Simulation summary

Crystal  Symmetry  Method  Result
WSnS4  P2/m  optB88-vdW  DOS within ~0.2 eV of E_F 0.228 states/eV per atom; VRH shear modulus G 26.49 GPa; E_VRH 64.80 GPa; Poisson's ratio (Voigt–Reuss–Hill average) 0.223
TiCu4Al  F-43m  DFT (r2SCAN)  DOS within ~0.2 eV of E_F 0.851 states/eV per atom; orientationally averaged unscreened plasma frequency 3.255 eV; (ρλ)_avg over directions 12.98 10⁻¹⁶ Ω m²